Calculations on a Zr atom (bonded to 6 O at 2.04 to 2.28 Å; 3.8 Å from the defect's centre; 1.4 Å into the orthorhombic Hf0.5Zr0.5O2 from the interface) at an O vacancy with added H (charge +3; 1.4 Å into the amorphous SiO2 from the interface) in a stack of (100)-oriented orthorhombic Hf$_{0.5}$Zr$_{0.5}$O$_2$ on amorphous SiO$_2$ with r2SCAN ΔSCF on HSE06 geometries (remark: atoms' shifts narrowly missed their lab check; one small model of the interface; the alloy is an ordered stand-in; includes a wider rearrangement of the stack; atoms move off their sites; the passivant doesn't stay bonded at the defect) yield a Zr 3d binding energy shift with respect to the same atom without the defect of 1.23 eV.